AMSET without the carriers' screening of phonons (r2SCAN's bands fitted to HSE06's, with spin-orbit coupling) run on Sr₃LaBi₃ (space group Cc, no. 9) finished: share of polar phonons in the pure crystal's scattering of electrons at 600 K = 94 %, ratio of the best axis's peak power factor with electrons at 600 K by AMSET to the worst axis's at that doping = 1.4, peak power factor with electrons at 600 K by AMSET along the best axis = 10.2 μW/(cm K²), conductivity with 10¹⁹ electrons per cm³ at 600 K by AMSET = 7 S/cm, mobility with 10¹⁹ electrons per cm³ at 600 K by AMSET = 4 cm²/(V s)
Boltzmann equation in the hybrid HSE06 run on α-manganese(II) telluride (space group P6₃/mmc, no. 194), temperature: 300 (remark: without scattering by spins) finished: mean lattice thermal conductivity at 300 K by the Boltzmann equation in HSE06 = 1.90 W/(m K), lattice thermal conductivity in its worst direction at 300 K by the Boltzmann equation in HSE06 = 1.58 W/(m K), ratio of the best direction's lattice thermal conductivity to the worst's at 300 K by the Boltzmann equation in HSE06 = 1.61 [lab value: thermal conductivity = 0.013 W/(cm K), or 1.3 W/(m K) (298 K, stoichiometric)]